Simulation summary

Crystal  Space group  System  Theory  Remark  Result  lab value
amorphous Ga-Zn oxide (Ga:Zn = 1:5)  -  Zn atom (bonded to 4 O at 1.95 to 2.00 Å), defect-free, quenched sample 3  HSE06 on r²SCAN geometries  such values missed their lab check; a learned potential made the glass  ⁶⁷Zn quadrupole coupling constant (C_Q) -19.7 MHz  -
ZnSe  -  Cr substituting for Zn, net spin 4 μB at charge 0 and 5 μB at charge -1  HISS  this method missed its lab check  (0/-) charge transition level above the VBM 2.45 eV; (0/-) charge transition level below the CBM 0.41 eV  ZnSe (F-43m): defect level above the valence band = 2.24 eV (for Cr, single acceptor (0/-), optical value), defect level above the valence band = 2.1 eV (for Cr, acceptor (-/0), substitutional on cation site)
β-Ga<sub>2</sub>O<sub>3</sub>  C2/m  complex formed by a Ga vacancy and Sn substituting for Ga, charge -1, spin 1/2, on the Ga site with 4 O at a mean 1.84 Å and the Ga site with 4 O at a mean 1.84 Å, about Cs symmetry, nucleus: Sn with 6 O at 2.02 to 2.06 Å, part of the defect, 3.71 Å from the atom with the most spin  r²SCAN on HSE06 geometries  this charge is never the stable one; the isotropic part lacks core polarization  Fermi contact term of the ¹¹⁹Sn hyperfine interaction 6.70 MHz; axial component b of the tin-119 hyperfine tensor (A∥ = A<sub>iso</sub> + 2b) -0.64 MHz  -
amorphous GeO2  -  one H2 molecule  transition-state theory on PBE0-D3(BJ) on r²SCAN+rVV10 geometries  not checked against measurements; a learned potential made the glass; uncertain by an order of magnitude or more; a real film may be far more permeable; in some cells one of the path's saddles is unconfirmed, so the barrier may be too low, or the top is approximate, as no saddle converged  log10 of the permeability coefficient in mol/(m·s·Pa) at infinite dilution and 25 °C, median over 5 simulation cells -18.1; log10 of the permeability coefficient in mol/(m·s·Pa) at infinite dilution and 200 °C, median over 5 simulation cells -16.3; log10 of the permeability coefficient in mol/(m·s·Pa) at infinite dilution and 400 °C, median over 5 simulation cells -15.3  -
a-InZnO (In:Zn = 2:1)  -  In atom (bonded to 6 O; 2.88 Å from the defect) at interstitial H (charge -1; as a hydroxyl; nearest metals Zn at 2.5 Å, Zn at 2.6 Å, In at 2.7 Å, In at 2.8 Å and In at 2.9 Å)  HSE06 on r²SCAN geometries  such values missed their lab check, which had only other elements; a learned potential made the glass; metals trap two of the electrons, and in HSE06 such forms are almost never as stable as charge +1; includes a lasting rearrangement of the glass  quadrupole coupling constant C_Q of ¹¹⁵In -197 MHz  -
AlAs  -  Cr substituting for Al, in its lowest form at each charge  DFT (r2SCAN)  not checked against measurements  (+/0) charge transition level above the VBM 0.42 eV; pressure coefficient of the (+1/0) transition level relative to the valence band maximum 9 meV/GPa; pressure coefficient of E<sub>C</sub> − ε(+1/0) -29 meV/GPa  -
reaction Ni(dmap)2* → Ni(dmap)* + dmap* on Ni/Si-terminated NiSi(010) (axes b < a < c)  -  dmap: 1-dimethylamino-2-propoxide  RPBE//rev-vdW-DF2  this method puts whole depositions too far uphill; may include a sideways shift of the top layer, which this method favours  ΔE of reaction with adsorbates at infinite separation -1.91 eV  -
non-crystalline In–Ga–Zn oxide with [In]:[Ga]:[Zn] = 1:4:1  -  O atom (bonded to 2 In and 2 Zn; 3.40 Å from the defect) at interstitial H (charge -1; as H on metal; nearest metals In at 1.8 Å, Ga at 2.2 Å, Ga at 2.5 Å, Ga at 2.7 Å and In at 2.8 Å)  HSE06 on r²SCAN geometries  such values missed their lab check; a learned potential made the glass; usually not the lowest form at this charge; includes a lasting rearrangement of the glass  ¹⁷O C_Q 2.94 MHz  -